* amorphous InGaZnO4, one H2 molecule, at one cell's lowest site, centred 2.01 Å from the nearest atom of the undisturbed glass, closest contact H to Zn 2.00 Å: r²SCAN on r²SCAN+rVV10 geometries (remark: not checked against measurements; a learned potential made the glass; for the intact gas, which may also react with the glass) solution energy (from the free gas, negative if bound) 0.14 eV
* hydrolytic cleavage of the gallium–oxygen bond of the Ga2O3 model compound GaF2(H2O)-OGa(OH)2(H2O) by H3O⁺ in aqueous acid, 3 additional explicit water molecules, 1 M etchant, hydrolysis: r²SCAN-D4/SMD//B3LYP-D4 (remark: this method missed its lab check; the change with temperature is unreliable; the metal has fewer neighbors than in many solids, so may react far more easily than its film; the metal may hold too few waters; ωB97M-V's barriers on metals are below measured ones; forms with a further bridge, which can be much lower, were left out) log10 of the Eyring rate per bond in s⁻¹ (80 °C, 1 mol/L of etchant) 7.4, log10 of the Eyring rate per bond in s⁻¹ (160 °C, 1 mol/L of etchant) 8.2
* stepped Cl-covered Si(001)-(2×1) with SB steps of the rebonded type, reaction GeH4(g) + Cl* → H* + GeH3Cl(g) (exchange with a surface group; the two bonds swap partners) at a surface Si atom that is rebonded to a step, surface supercell of 4.73 nm²: r²SCAN+rVV10 (remark: not checked against measurements) activation barrier (from the adsorbed state) 1.65 eV, transition-state energy (relative to the separated reactants) 1.40 eV, reverse barrier (from the adsorbed products) 1.30 eV, overall barrier (largest rise from any state to a later one, desorption included) 1.65 eV
* unsupported 2-cation-layer Hf0.5Zr0.5O2 (010) slab cleaved from the monoclinic P21/c phase, alternating Hf/Zr atomic layers, clean surfaces: r²SCAN+rVV10 (remark: not checked against measurements; it may have no barrier to the lower form; only metastable) surface stress along the cell's 5.11 Å edge (positive if tensile) 0.49 N/m, surface stress perpendicular to the cell's 5.11 Å edge (positive if tensile) 0.62 N/m, magnitude of the shear surface stress along the cell's 5.11 Å edge 1.31 N/m
* cleavage of the SiH2Cl–F bond in gas-phase SiH2FCl: r²SCAN-D4//ωB97X-D3(BJ) (remark: not checked against measurements) bond dissociation energy at 0 K 6.42 eV
* clean AlN(000-1) 2x2, Al adatom model, reaction Ga(CH3)3(g) → Ga(CH3)2* + CH3* (dissociative adsorption; Ga(CH3)2 goes to the N rest atom and CH3 to the Al adatom) at an adatom and the nearest rest atom (bare Al and bare N), surface supercell of 1.00 nm²: ωB97M-V//r²SCAN+rVV10 (remark: r2SCAN+rVV10 missed its lab check on barriers) activation barrier (from the adsorbed state) 0.11 eV, transition-state energy (relative to the separated reactants) -2.91 eV, reverse barrier 0.84 eV
* reaction Ru(dmpd)2(g) + 28 N2O(g) → Ru(s) + 14 CO2(g) + 11 H2(g) + 28 N2(g), dmpd: 2,4-dimethylpentadienyl: ωB97M(2) with measured sublimation enthalpies (remark: the same calculation in ωB97M-V missed its lab check) reaction enthalpy at 298 K -81.88 eV
* the gas-phase dissociation SnH(NH2) → SnH + NH2: r²SCAN-D4//ωB97X-D3(BJ) (remark: not checked against measurements) bond dissociation energy at 0 K 3.08 eV